DFT results

In$_{2}$Ga$_{2}$Sb$_{3}$P (space group No. 160), +4.5% axial strain in the [11$\bar{2}$0] direction by GGA-PBE => uniaxial stress, positive in tension 2.328 GPa
ordered Ge$_{0.5}$Si$_{0.5}$O$_{2}$ (space group No. 5), +4.5% axial strain in the [001] direction by r²SCAN => uniaxial stress, positive in tension -0.605 GPa
CuRu2P2I2 (space group F-43m), +1% uniaxial strain along [111] by GGA-PBE (remark: doubtful) => uniaxial stress, positive in tension 0.890 GPa
LaOs$_{3}$Si$_{2}$ (space group No. 191), +1% axial strain in the [11$\bar{2}$0] direction by GGA-PBEsol => uniaxial stress, positive in tension 1.495 GPa
Ba$_{2}$SnTiO$_{6}$ (space group No. 225), [110] axis strained by -3%, remaining dimensions unchanged by GGA-PBEsol => uniaxial stress, positive in tension -10.12 GPa
Sn$_{2}$GeTe$_{3}$ (space group No. 164), -1% axial strain in the [0001] direction by r²SCAN => uniaxial stress, positive in tension -0.552 GPa
HfMoO$_{5}$ (space group No. 12), -1.6% axial strain in the [100] direction by GGA-PBEsol (remark: doubtful) => uniaxial stress, positive in tension -1.157 GPa
Sr2TiFeO6 (space group Fm-3m), +3% uniaxial strain along [110], other dimensions held by vdW-DF2 => uniaxial stress, positive in tension 2.466 GPa
Pb4SSe3 (space group P4/mmm), -4.5% uniaxial strain along [001] by GGA-PBE => uniaxial stress, positive in tension -7.127 GPa
BaLaGaO$_{4}$ (space group No. 107), +3% axial strain in the [001] direction by GGA-PBE (remark: doubtful) => uniaxial stress, positive in tension -0.583 GPa
KIr$_{4}$O$_{8}$ (space group No. 87), [001] axis strained by +2%, remaining dimensions unchanged by GGA-PBE => uniaxial stress, positive in tension 7.667 GPa
RuGe (space group No. 221), [001] axis strained by +2.4%, remaining dimensions unchanged by GGA-PBEsol => uniaxial stress, positive in tension 9.599 GPa